Simulation summary

With PBEsol, we obtain for Th2SiGeO8 in I-4m2 a mean electron mass of 0.67 electron masses.

With PBE, we obtain for the point defect V_S[0] (next to 4 Cd) in trigonal Cd2HgS2Se in P3m1 (24-atom simulation cell) a mean outward shift of the defect site's first shell of neighbours of -0.108 Å and a largest shift of a host atom of 0.721 Å.

Calculations on the point defect Pt_Sn[0] in trigonal Sn2PtS4Se2 in P-3m1 (36-atom simulation cell) with rev-vdW-DF2 yield a mean outward shift of the defect site's first shell of neighbours of -0.171 Å and a largest shift of a host atom of 0.174 Å.

With RPBE, we obtain for tetragonal Al2CoRu in P4/mmm (remark: doubtful) a density of states within about 0.4 eV of the Fermi level of 0.591 states/eV per atom.

Calculations on the (11-20) facet of rhombohedral ScAlO3 in R3c (10.1 Å thick) with PBE yield an electron affinity of 2.64 eV.

Calculations on the point defect V_O[0] (next to 1 W) in tetragonal WMoO6 in P4mm (32-atom simulation cell) with BLYP yield a net spin moment of the cell of 0.001 μB and a largest spin moment on one atom of 0.000 μB.

With HSE06@PBE, we obtain for anatase HfO2 in I41/amd a theoretical band gap of 6.29 eV. In the lab, HfO2 (phase not stated) shows a band gap of 5.8 eV (approximate value).

With r2SCAN, we obtain for monoclinic HfTi2Co3Ge2Si in Pm a density of states within about 0.4 eV of the Fermi level of 0.650 states/eV per atom.

With PBEsol, we obtain for cubic CdMgAl4O8 in F-43m (remark: doubtful) a hole mass (harmonic mean over directions) of 1.064 m_e.

With PBE+D3(BJ), we obtain for the point defect Cu_i[0] in trigonal NbSSe in P3m1 (36-atom supercell, elemental reference states) a defect formation energy of -0.49 eV.

With r2SCAN, we obtain for the point defect Ti_Hf in L12 HfRh3 (1 out of 8) a lattice constant a of 3.902 Å, a mean distance from the doped site to its 12 nearest neighbours of 2.725 Å and a change in volume per atom of -0.786 %.

With SCAN, we obtain for a neutral Ir vacancy in RuIrO4 in Cmmm (under -1.5% of biaxial strain in the (100) plane ({110} on the underlying tetragonal axes), 24-atom cell, from the pure elements) (remark: doubtful: it includes the strain energy of another functional's geometry) a defect formation energy of 3.34 eV.